Simulation summary

Within LDA on r2SCAN+rVV10 geometries, a freestanding Hf$_{0.5}$Zr$_{0.5}$O$_2$ membrane with (101) faces and 5 cation layers, derived from the tetragonal P42/nmc polymorph (indexing cell: 3.6 × 3.6 × 5.2 Å, cation order: alternating Hf/Zr planes, adsorbates: none) (remark: not checked against measurements; it may have no barrier to the lower form; only metastable) is found to have a surface formation energy (mean of both faces) of 1.44 J m-2, a ΔE$_{tot}$ w.r.t. the bulk P21/c phase of 491.0 meV per cation and a magnitude of the vacuum-level offset between the two faces of 0.01 eV.
The (110) facet of Ir (iridium) (space group Fm$\bar{3}$m) (non-reconstructed) was studied in r2SCAN+rVV10 on rescaled PBEsol geometries (remark: not checked against measurements), where its surface formation energy equals 3.52 J m-2.
Within PBEsol on r2SCAN+rVV10 geometries, a free-standing (100) film of 6 cation layers cut from θ (C2/m) Al2O3 (indexed on a 11.8 × 2.9 × 5.6 Å cell, 2×1 cell, with 1 × (O replaced by 2 Cl) on each face per 33 Å² cell) (remark: not checked against measurements) is found to have a surface formation energy (mean of both faces, relative to the crystal and free HCl and H2O at 0 K) of 0.98 J m-2, a ΔE vs. bulk α (corundum, R$\bar{3}$c) and free HCl, H$_2$O, 0 K of 260.6 meV per cation, a bulk polymorph energy of the parent structure relative to α (corundum, R$\bar{3}$c) of 94.7 meV per cation, a reaction energy relative to the bare film per O replaced by 2 Cl, consuming HCl and releasing H$_2$O (negative if favorable) of 0.505 eV and a magnitude of the vacuum-level offset between the two faces of 0.00 eV.
Within r2SCAN+rVV10 on rescaled PBEsol geometries, the crystal surface cut parallel to the (3 3 $\bar{2}$) plane of MoSi$_2$ (moly disilicide) (C11b structure, unreconstructed, vicinal to (110), lowest-energy step termination in PBEsol at midway chemical potentials, least-coordinated atom Si with 5 neighbours, 1 extra Si atom per period beyond the crystal and terraces) (remark: not checked against measurements) is found to have a surface formation energy (chemical potentials midway between the pure elements' limits) of 2.61 J m-2.
a freestanding corundum-type Ga$_2$O$_3$ (α phase, R$\bar{3}$c) nanosheet with (10$\bar{1}$0) faces and a thickness of 6 cation layers (bare slab, Miller indices for a 5.0 × 5.0 × 13.4 Å cell) was studied in PBEsol on r2SCAN+rVV10 geometries (remark: not checked against measurements; it may have no barrier to the lower form; only metastable), where its surface formation energy (mean of both faces) equals 1.57 J m-2, its energy above bulk β (C2/m) equals 571.9 meV per cation and its magnitude of the vacuum-level offset between the two faces equals 0.00 eV.
the 6-cation-layer CeO$_2$(100) slab (fluorite, Fm-3m) in vacuum (lattice relaxed parallel to the surface, original as-cut areas, both faces bare) was studied in r2SCAN on r2SCAN+rVV10 geometries (remark: not checked against measurements), where its surface formation energy (mean of both faces) equals 1.53 J m-2, its film energy relative to the bulk cubic (fluorite, Fm-3m) phase equals 467.4 meV per cation and its magnitude of the vacuum-level offset between the two faces equals 0.00 eV.
The (243) facet of TiN (titanium(III) nitride) (space group Fm$\bar{3}$m) (unreconstructed vicinal of N-terminated (111), edge termination second lowest in energy in PBEsol at midpoint chemical potentials, minimum coordination 2 (on N), no excess or deficit relative to crystal and terraces) was studied in r2SCAN+rVV10 on rescaled PBEsol geometries (remark: not checked against measurements; a single point with large forces left, so relaxing it would change the energy; may include a rearrangement that the flat terrace's cell can't make), where its surface formation energy (chemical potentials midway between the pure elements' limits) equals 3.78 J m-2.
a freestanding ZrO$_2$ membrane with (112) faces and 8 cation layers, derived from the tetragonal P42/nmc polymorph (hkl in the 3.6 × 3.6 × 5.2 Å cell setting, NH-for-O substitution at 1 per 37 Å² on each face) was studied in one-shot HSE06 on r2SCAN+rVV10 orbitals and geometries (remark: not checked against measurements), where its surface formation energy (mean of both faces, relative to the crystal and free NH3 and H2O at 0 K) equals 1.91 J m-2 and its energy above the monoclinic bulk (space group P21/c), with NH$_3$ and H$_2$O referenced to the free molecules at 0 K equals 648.1 meV per cation.
Within r2SCAN+rVV10, a free-standing (001) film of 6 cation layers cut from brookite (Pbca) TiO2 (indexed on a 9.2 × 5.4 × 5.1 Å cell, with 1 × (3 O replaced by 2 N) on each face per 50 Å² cell) (remark: not checked against measurements) is found to have a surface formation energy (mean of both faces, relative to the crystal and free NH3 and H2O at 0 K) of 2.83 J m-2, a total energy change from the clean film per replacement of 3 O by 2 N, with NH$_3$ uptake and H$_2$O release (exothermic if negative) of 4.421 eV, a magnitude of the vacuum-level offset between the two faces of 0.00 eV and an ionization potential change ΔI compared with the bare slab (bulk valence band top to vacuum level, both faces averaged) of -0.07 eV.
Within RPBE on rescaled PBEsol geometries, the (901) facet of W (wolfram) (space group Im$\bar{3}$m) (stepped surface with (100) terraces, unreconstructed) (remark: not checked against measurements) is found to have a surface formation energy of 3.78 J m-2. Experiment gives W (Im-3m) a mean surface energy of 2.9 J/m² (crystal-vapor).